Calculated properties

cubic boron nitride, H_i, μ_tot(q = 0) = 1 μB, μ_tot(q = -1) = 0 μB, q = 0 in a metastable atomic configuration by HISS (remark: this method missed its lab check) -> (0/1-) level relative to the valence band maximum 4.24 eV, (0/1-) level's depth below the conduction band minimum 2.41 eV
InAl3P4 (P-43m), interstitial Si, an ordered alloy by G0W0@r2SCAN + r2SCAN relaxation energies (remark: a lower state may be missing; the guest may have taken a host atom's site; the host's gap may be too narrow; not converged with the cell's size; not checked against measurements) -> (2+/0) level relative to the valence band maximum 1.32 eV
magnesium aluminum oxide spinel, Ta_Mg by r2SCAN with HSE06 band edges (remark: spin-orbit coupling matters here, and is left out; less sure for a partly filled d or f shell; an unsure finite-size correction; the host's gap may be too narrow) -> (3+/2+) level relative to the valence band maximum 3.80 eV, (3+/2+) level's depth below the conduction band minimum 3.39 eV
MgO (Fm-3m), Ti on Mg's site next to a vacancy of O, in its lowest form at each charge by DD-r2SCAN (remark: not checked against measurements) -> (1+/0) level relative to the valence band maximum 5.64 eV, pressure coefficient of ε(+1/0) − E_V 7 meV/GPa, pressure coefficient of the (+1/0) transition level relative to the conduction band, as depth below the CBM 57 meV/GPa
4H-SiC (P63mc), As on Si's site next to Sc on Si's site, on the hexagonal site of Si and the quasi-cubic site of Si, net spin 1 μB at charge +1 and 0 μB at charge 0 by DFT (r2SCAN) (remark: one charge would lose its carrier to a band; this method missed its lab check) -> (1+/0) level relative to the valence band maximum -0.04 eV, (1+/0) level's depth below the conduction band minimum 2.65 eV
Aurivillius-phase SBT (Cmc21, orthorhombic), Pd_i by hybrid DFT (HSE06) (remark: a lower state may be missing; less sure for a partly filled d or f shell; a charge may not be stable; the host's gap is unsure; this method missed its lab check) -> (4+/3+) level relative to the valence band maximum 1.06 eV, (4+/3+) level's depth below the conduction band minimum 2.70 eV, (3+/2+) level relative to the valence band maximum 1.06 eV, (3+/2+) level's depth below the conduction band minimum 2.70 eV
α-molybdenum(VI) oxide (Pnma, orthorhombic), Au_Mo by G0W0@r2SCAN + r2SCAN+rVV10 relaxation energies (remark: spin-orbit coupling matters here, and is left out; less sure for a partly filled d or f shell; the host's gap is unsure; not converged with the cell's size; not checked against measurements) -> (0/1-) level relative to the valence band maximum 2.18 eV
zincite (ZnO), Tc on Zn's site, in its lowest form at each charge by HSEsol (remark: the spin is unsure; not checked against measurements) -> (2+/1+) level relative to the valence band maximum 2.01 eV, pressure coefficient of ε(+2/+1) − E_V -3 meV/GPa, pressure coefficient of the (+2/+1) transition level relative to the conduction band, as depth below the CBM 18 meV/GPa